Calculated properties

amorphous InGaZnO4 of low density (4.75 g/cm³), O atom (bonded to 1 In and 2 Zn; 3.08 Å from the defect) at an O vacancy holding one H (charge -1; as H on metal; the missing O was bonded to 1 In and 2 Ga; nearest metals Ga at 1.6 Å, Ga at 1.8 Å, In at 2.3 Å, Zn at 3.2 Å and Zn at 3.2 Å) | LAK on r²SCAN geometries (remark: such values missed their lab check; a learned potential made the glass; metals trap two of the electrons, and in HSE06 such forms are almost never as stable as charge +1) | quadrupole coupling C_Q of ¹⁷O: 3.58 MHz